crystal; space group; functional; remark; result
HfTiNbGa; P4mm; DFT (PBEsol); -; "elastic constant C13 102.3 GPa; elastic constant C33 172.6 GPa; elastic constant C44 67.68 GPa; Hill-averaged Poisson ratio 0.339; longitudinal sound velocity v_l (polycrystalline) 4.581 km/s; transverse sound velocity v_t of the polycrystalline aggregate 2.259 km/s"
CdHgBe₄S₆; P3m1, No. 156; DFT (PBEsol); -; "elastic constant C13 46.69 GPa; elastic constant C33 199.7 GPa; elastic constant C44 26.27 GPa; Hill-averaged Poisson ratio 0.303; longitudinal sound velocity v_l (polycrystalline) 5.373 km/s; transverse sound velocity v_t of the polycrystalline aggregate 2.858 km/s"
KAsS₂; P3̄m1, No. 164; BEEF-vdW; -; "elastic constant C13 22.80 GPa; elastic constant C33 87.04 GPa; elastic constant C44 24.90 GPa; Hill-averaged Poisson ratio 0.242; longitudinal sound velocity v_l (polycrystalline) 5.072 km/s; transverse sound velocity v_t of the polycrystalline aggregate 2.961 km/s"
Mo₂AuC; R3m, No. 160; DFT (PBEsol); -; "elastic constant C13 195.3 GPa; elastic constant C33 362.2 GPa; elastic constant C44 71.83 GPa; polarization-averaged intraband plasma energy 4.444 eV; bare in-plane plasma frequency ω_p,ab 4.743 eV; c-axis Drude plasma frequency 3.774 eV"
LaPtNiSi; R3m, No. 160; DFT (PBEsol); -; "elastic constant C13 77.84 GPa; elastic constant C33 164.7 GPa; elastic constant C44 16.11 GPa; polarization-averaged intraband plasma energy 4.952 eV; bare in-plane plasma frequency ω_p,ab 5.616 eV; c-axis Drude plasma frequency 3.239 eV"
Ba₄H₄IBr₃; I4mm, No. 107; DFT (PBEsol); -; "elastic constant C13 23.71 GPa; elastic constant C33 37.71 GPa; elastic constant C44 17.05 GPa; Hill-averaged Poisson ratio 0.280; longitudinal sound velocity v_l (polycrystalline) 3.267 km/s; transverse sound velocity v_t of the polycrystalline aggregate 1.804 km/s"
CsKRb2Mg4As4; I4mm; DFT (PBEsol); -; "elastic constant C13 13.96 GPa; elastic constant C33 29.93 GPa; elastic constant C44 12.20 GPa; Hill-averaged Poisson ratio 0.217; longitudinal sound velocity v_l (polycrystalline) 3.607 km/s; transverse sound velocity v_t of the polycrystalline aggregate 2.168 km/s"
Ti₃CuZn₂; P4mm, No. 99; DFT (PBEsol); -; "elastic constant C13 117.4 GPa; elastic constant C33 156.6 GPa; elastic constant C44 99.57 GPa; largest atomic spin magnetic moment 0.300 μB; polarization-averaged intraband plasma energy 4.179 eV; bare in-plane plasma frequency ω_p,ab 4.551 eV"
Tl₂FBr; R3̄m, No. 166; DFT (PBEsol); -; "elastic constant C13 26.03 GPa; elastic constant C33 33.00 GPa; elastic constant C44 16.46 GPa; Hill-averaged Poisson ratio 0.380; longitudinal sound velocity v_l (polycrystalline) 2.245 km/s; transverse sound velocity v_t of the polycrystalline aggregate 0.988 km/s"
CsGaNH; P3m1, No. 156; DFT (PBEsol); -; "elastic constant C13 22.42 GPa; elastic constant C33 103.6 GPa; elastic constant C44 35.74 GPa; Hill-averaged Poisson ratio 0.215; longitudinal sound velocity v_l (polycrystalline) 4.718 km/s; transverse sound velocity v_t of the polycrystalline aggregate 2.843 km/s"
MgZnHg₂S₄; I4̄2m, No. 121; HISS; -; "elastic constant C13 59.20 GPa; elastic constant C33 83.15 GPa; elastic constant C44 33.05 GPa; Hill-averaged Poisson ratio 0.349; longitudinal sound velocity v_l (polycrystalline) 4.215 km/s; transverse sound velocity v_t of the polycrystalline aggregate 2.032 km/s"
RbBe₄As₃; P4/mmm, No. 123; DFT (PBEsol); -; "elastic constant C13 21.73 GPa; elastic constant C33 72.78 GPa; elastic constant C44 29.29 GPa; Hill-averaged Poisson ratio 0.215; longitudinal sound velocity v_l (polycrystalline) 4.796 km/s; transverse sound velocity v_t of the polycrystalline aggregate 2.890 km/s"
In₂Ga₅P₇; I4̄m2, No. 119; DFT (PBEsol); -; "elastic constant C13 58.20 GPa; elastic constant C33 122.2 GPa; elastic constant C44 57.21 GPa; Hill-averaged Poisson ratio 0.260; empirically predicted hardness H_V 6.813 GPa; longitudinal sound velocity v_l (polycrystalline) 5.634 km/s"
TaCuPtPd; I4̄m2, No. 119; DFT (PBEsol); -; "elastic constant C13 200.6 GPa; elastic constant C33 332.4 GPa; elastic constant C44 102.8 GPa; polarization-averaged intraband plasma energy 4.002 eV; bare in-plane plasma frequency ω_p,ab 4.595 eV; c-axis Drude plasma frequency 2.412 eV"
MoPtNi₂; I4/mmm, No. 139; DFT (PBEsol); -; "elastic constant C13 220.3 GPa; elastic constant C33 330.6 GPa; elastic constant C44 155.9 GPa; polarization-averaged intraband plasma energy 4.949 eV; bare in-plane plasma frequency ω_p,ab 5.719 eV; direction-averaged ρλ 8.505 10⁻¹⁶ Ω m²"
BaCaMg; I4mm, No. 107; WC; doubtful: it relaxed to a cell whose proportions differ from the given one's by over 8%; "elastic constant C13 18.70 GPa; elastic constant C33 26.22 GPa; elastic constant C44 18.75 GPa; Hill-averaged Poisson ratio 0.276; longitudinal sound velocity v_l (polycrystalline) 3.518 km/s; transverse sound velocity v_t of the polycrystalline aggregate 1.957 km/s"
SrCdAsI; R-3m; rVV10; -; "elastic constant C13 14.25 GPa; elastic constant C33 36.00 GPa; elastic constant C44 9.71 GPa; Hill-averaged Poisson ratio 0.279"
Ba2MgAu; P4/mmm; hybrid DFT (HSE06); -; "elastic constant C13 15.72 GPa; elastic constant C33 27.92 GPa; elastic constant C44 12.88 GPa; Hill-averaged Poisson ratio 0.270; longitudinal sound velocity v_l (polycrystalline) 2.581 km/s; transverse sound velocity v_t of the polycrystalline aggregate 1.449 km/s"
La2PdCu; P4/mmm; DFT (PBEsol); -; "elastic constant C13 54.86 GPa; elastic constant C33 80.12 GPa; elastic constant C44 13.02 GPa; Hill-averaged Poisson ratio 0.398; longitudinal sound velocity v_l (polycrystalline) 3.264 km/s; transverse sound velocity v_t of the polycrystalline aggregate 1.344 km/s"
Sc₂HfGa; P4/mmm, No. 123; HSEsol; -; "elastic constant C13 74.74 GPa; elastic constant C33 112.8 GPa; elastic constant C44 96.08 GPa; Hill-averaged Poisson ratio 0.235; longitudinal sound velocity v_l (polycrystalline) 4.891 km/s; transverse sound velocity v_t of the polycrystalline aggregate 2.879 km/s"
LiLuS₂; R3̄m, No. 166; DFT (PBEsol); -; "elastic constant C13 25.05 GPa; elastic constant C33 84.45 GPa; elastic constant C44 27.42 GPa; Hill-averaged Poisson ratio 0.227; longitudinal sound velocity v_l (polycrystalline) 4.365 km/s; transverse sound velocity v_t of the polycrystalline aggregate 2.593 km/s"
NaIrSe₂; P3̄m1, No. 164; DFT (PBEsol); -; "elastic constant C13 36.99 GPa; elastic constant C33 72.13 GPa; elastic constant C44 24.88 GPa; Hill-averaged Poisson ratio 0.276; longitudinal sound velocity v_l (polycrystalline) 3.772 km/s; transverse sound velocity v_t of the polycrystalline aggregate 2.097 km/s"
PbBi2ZrO6; R3; DFT (PBEsol); -; "elastic constant C13 58.40 GPa; elastic constant C33 71.46 GPa; elastic constant C44 24.27 GPa; Hill-averaged Poisson ratio 0.416; longitudinal sound velocity v_l (polycrystalline) 3.430 km/s; transverse sound velocity v_t of the polycrystalline aggregate 1.298 km/s"
BaCaZn; I4mm, No. 107; DFT (PBEsol); -; "elastic constant C13 12.64 GPa; elastic constant C33 31.55 GPa; elastic constant C44 13.70 GPa; polarization-averaged intraband plasma energy 3.599 eV; bare in-plane plasma frequency ω_p,ab 3.679 eV; c-axis Drude plasma frequency 3.434 eV"